Computed values

HSE06 ΔSCF on r2SCAN geometries predicts that the N_C–Cl_C pair in 4H-CSi (4H polytype, charge +2, on the C site with 4 Si at 1.88 to 1.90 Å, atom: Cl with 4 Si at 2.21 to 2.67 Å and 1 N at 2.74 Å, part of the defect) (remark: such values missed their lab check, which had only other elements) has a Cl 2p XPS chemical shift vs. Cl on the C site (q = +3) of -0.74 eV.